Computed values

With r2SCAN meta-GGA, we obtain for an O atom (bonded to 2 Hf at 2.02 to 2.05 Å and 1 Y at 2.27 Å; bonded to the added Y; 4.8 Å into the monoclinic HfO2(001) from the electrode's outer plane) at Y on Hf's site (2.9 Å into the monoclinic HfO2(001) from the electrode's outer plane) in a stack of monoclinic HfO2(001) film with Ti3AlC(001) top and bottom electrodes (remark: one small model of the interface; the stack's own moments are left out) a Bader charge on O in the ground state of -1.35 e and a screening charge (electrons gained) on the core-hole atom in bands within roughly 1 eV of E_F of 0.00. With r2SCAN on r2SCAN+rVV10 geometries, we obtain for a surface O atom (bonded to 2 Zr, and to Ge of the adsorbate; 0.1 Å above the adsorbate-free surface's top heavy atom) beside reacted GeCl4 (split into Cl3Ge (on O and Zr) and Cl (on Zr)) on bare monoclinic ZrO2(-111) (coverage 0.75 per nm²) (remark: other products may be lower) a Bader charge on O in the ground state of -1.28 e and a Q_Bader of O (final state, incl. core-hole charge) of -0.78 e.